Computed values

Ca-Mg-Ag-Au compound CaMgAg<sub>2</sub>Au<sub>3</sub> (C2) / GGA-PBEsol / N(E) within ~0.4 eV of E<sub>F</sub>: 0.329 states/eV per atom / enthalpy of mixing ΔH<sub>mix</sub> from the I-4m2 end members CaMgAg<sub>5</sub> and CaMgAu<sub>5</sub>: -40.46 meV/atom
potassium sodium gold phosphide (KNa<sub>2</sub>Au<sub>3</sub>P<sub>2</sub>) (R-3m) / SG4 / volume per atom: 22.6 Å³/atom
Sr-Ag-Al compound SrAg<sub>3</sub>Al<sub>2</sub> (Cmcm), neutral point defect v<sub>Ag</sub> (8-fold site), 24 atoms per supercell, pure elements as reference / PET-MAD-S 1.6 (machine-learned potential) / defect formation enthalpy ΔH<sub>f</sub>: 0.92 eV
Nb2C (P-3m1), Sb substituting for Nb, 1 in 18 / r²SCAN / N(E) within ~0.4 eV of E<sub>F</sub>: 0.355 states/eV per atom